Simulation summary

Formula	Space group	Theory	Remark	Bulk over shear modulus	Longitudinal sound speed [km/s]	Transverse sound speed [km/s]	Mean sound speed [km/s]	Debye temperature [K]	Minimum lattice thermal conductivity [W/(m K)]
SrLaCuTe2Se	No. 63	r2SCAN+rVV10	-	1.84	3.66	2.05	2.29	221	0.46
Ca2Ru2SnSi	P4mm	r²SCAN	metallic, and in good metals electrons carry most of the heat	1.60	4.64	2.71	3.01	320	0.71
ZnHfO3	No. 167	r²SCAN	-	2.28	6.27	3.30	3.69	483	1.4
C14H14N2O	No. 2	r2SCAN+rVV10	-	2.14	3.83	2.06	2.30	331	1.0